First-principles data

| compound | space group | system | theory | remark | result |
|---|---|---|---|---|---|
| single Pt atom adsorbed on a suspended 2H-MoTe2 monolayer | - | - | dielectric-dependent range-separated hybrid r2SCAN | the defect holds the carrier little better than the perfect sheet does; the same atoms are lower as another defect; such values missed their lab check | trap level Et − Ev (-/0) 1.84 eV; trap depth Ec − Et (-/0) 0.06 eV; ε(0/-1) vs. vacuum -3.56 eV |
| 4H-silicon carbide | P6_3mc, hexagonal | interstitial hydrogen atom (H_i), M_tot = 1 μ_B at q = 0, M_tot = 0 μ_B at q = -1, metastable state at q = -1 | DD-r2SCAN | one charge is never the lowest (negative U) | trap level Et − Ev (-/0) 1.36 eV; trap depth Ec − Et (-/0) 2.15 eV |
| YAG (YAG) | - | interstitial copper atom (Cu_i) | r2SCAN with HSE06 band edges | a lower state may be missing; less sure for a partly filled d or f shell; an unsure finite-size correction; the carriers may be the host's own; a charge may not be stable; the host's gap may be too narrow | trap level Et − Ev (2+/3+) 0.69 eV; trap depth Ec − Et (2+/3+) 5.56 eV |
| alpha-calcium fluoride | - | oxygen-for-fluorine substitution (O_F) | HSE06 hybrid DFT | the carriers may be the host's own; a charge may not be stable; the host's gap may be too narrow; not checked against measurements | trap level Et − Ev (+/2+) 0.88 eV; trap depth Ec − Et (+/2+) 8.57 eV |
| beta-gallium oxide | C2/m, monoclinic | bismuth-for-gallium substitution (Bi_Ga), Wyckoff position 4i, 6-fold coordinated by O, average bond length 2.00 Å | r2SCAN with HSE06 band edges | spin-orbit coupling matters here, and is left out; the host's gap may be too narrow | trap level Et − Ev (+/2+) 1.82 eV; trap depth Ec − Et (+/2+) 2.38 eV; trap level Et − Ev (0/+) 2.12 eV; trap depth Ec − Et (0/+) 2.08 eV |
| alpha-silicon nitride | P31c, trigonal | interstitial arsenic atom (As_i) | DD-RSH-CAM | a lower state may be missing; a charge may not be stable; an unsure finite-size correction; the carriers may be the host's own; this method missed its lab check | trap level Et − Ev (5-/3-) 7.14 eV; trap depth Ec − Et (5-/3-) 0.11 eV |
| HfZrO4 | Cmmm | Ge on Zr's site | HSE06 hybrid DFT | a charge may not be stable; the host's gap may be too narrow | trap level Et − Ev (0/+) 0.50 eV; trap depth Ec − Et (0/+) 4.82 eV |
| c-boron phosphide | - | yttrium-for-boron substitution (Y_B) | DD-RSH-CAM | - | trap level Et − Ev (0/+) 0.85 eV; trap depth Ec − Et (0/+) 1.10 eV |
| cubic dysprosium oxide | - | phosphorus-for-oxygen substitution (P_O) | r2SCAN with HSE06 band edges | an unsure finite-size correction; the host's gap may be too narrow; this method missed its lab check; 4f levels left out | trap level Et − Ev (+/5+) 2.38 eV; trap depth Ec − Et (+/5+) 3.07 eV |
| B-tantalum pentoxide | - | silver-for-tantalum substitution (Ag_Ta) | G₀W₀@r2SCAN + r2SCAN relaxation energies | less sure for a partly filled d or f shell; the host's gap is unsure; not converged with the cell's size; not checked against measurements | trap level Et − Ev (-/0) 1.12 eV; trap level Et − Ev (4-/3-) 3.15 eV |
| baddeleyite-type hafnium oxide | - | interstitial iridium atom (Ir_i), net magnetization 2 μB (q = +5), 1 μB (q = +4) | r2SCAN meta-GGA | an unsure charge correction; one charge would lose its carrier to a band; the host itself traps this carrier about as well; this method missed its lab check | trap level Et − Ev (4+/5+) -0.45 eV; trap depth Ec − Et (4+/5+) 5.03 eV |
| LiNbO3-type lithium tantalate | - | interstitial hydrogen atom (H_i) | r2SCAN with HSE06 band edges | a lower state may be missing; the host's gap is unsure | trap level Et − Ev (-/+) 4.57 eV; trap depth Ec − Et (-/+) 0.86 eV |
| diamond-cubic germanium | Fd-3m, cubic | substitutional nitrogen paired with a single vacancy (N_Ge–V_Ge), net magnetization 1 μB (q = -2), 0 μB (q = -3) | HISS | this method missed its lab check | trap level Et − Ev (3-/2-) 0.84 eV; trap depth Ec − Et (3-/2-) 0.22 eV |
| Ge substituting for Sn in free-standing monolayer 1T-SnSe2 | - | - | dielectric-dependent range-separated hybrid r2SCAN | depends on the cell's size; the defect holds the carrier little better than the perfect sheet does; one charge is never the lowest in HSE06 (negative U); such values missed their lab check | trap level Et − Ev (0/+) 0.10 eV; trap depth Ec − Et (0/+) 2.26 eV; ε(+1/0) vs. vacuum -6.95 eV |
| 2H-WS2 (monolayer, free-standing), defect: N2_S | - | - | rev-vdW-DF2 | the same atoms are lower as another defect; such values missed their lab check | trap level Et − Ev (0/+) 0.04 eV; trap depth Ec − Et (0/+) 1.82 eV; ε(+1/0) vs. vacuum -5.89 eV; trap level Et − Ev (-/0) 1.81 eV; trap depth Ec − Et (-/0) 0.05 eV; ε(0/-1) vs. vacuum -4.12 eV |
| zinc-blende cadmium sulfide | F-43m, cubic | interstitial tungsten atom (W_i) | r2SCAN with HSE06 band edges | a lower state may be missing; spin-orbit coupling matters here, and is left out; less sure for a partly filled d or f shell; an unsure finite-size correction | trap level Et − Ev (2+/4+) 0.86 eV; trap depth Ec − Et (2+/4+) 1.24 eV |